First-principles data

- K4CdZnS4 [I222], gap: HSE06: the Bethe-Salpeter equation (on r²SCAN's bands, from HSE06's gap) photon energy of the first bright exciton (counted from HSE06's gap) 3.16 eV
- TlMgPS4 [I222], gap: HSE06: the Bethe-Salpeter equation (on r²SCAN's bands, from HSE06's gap) photon energy of the first bright exciton (counted from HSE06's gap) 3.52 eV